{"compound": "Y2Co2RhSn", "space_group": "C2/m", "method": "r2SCAN", "remark": "doubtful: it relaxed to a cell whose proportions differ from the given one's by over 8%", "longitudinal wave speed cL in a polycrystal [km/s]": 4.603, "polycrystalline transverse sound velocity [km/s]": 2.398, "Debye temperature ΘD from the average sound velocity [K]": 302.4}